Crystal  Symmetry  Theory  Electron effective mass [m_e]
C9H4Cl3IO  P-1  r2SCAN+rVV10  3.30
Bi2MgTiO6  P4mm  r2SCAN meta-GGA  0.36
TlGd(SeO4)2  P-3m1  r2SCAN meta-GGA  1.20
CsRbSiTeSe2  C2/m  r2SCAN+rVV10  1.00
AgPdSbO4  Imma  r2SCAN meta-GGA  0.39
VW3(PO4)6  P1  r2SCAN+U  5.80
CsCdVCl6  C2  r2SCAN+U+rVV10  21.00
CaPO3  P21/c  r2SCAN meta-GGA  1.30
PbMg3Br8  R-3m  r2SCAN+rVV10  0.62
CsRbSiO3  C2/m  r2SCAN meta-GGA  0.42
LiBaScF6  P-31c  r2SCAN meta-GGA  48.00
Am(OH)2Cl  P21/m  r2SCAN meta-GGA  31.00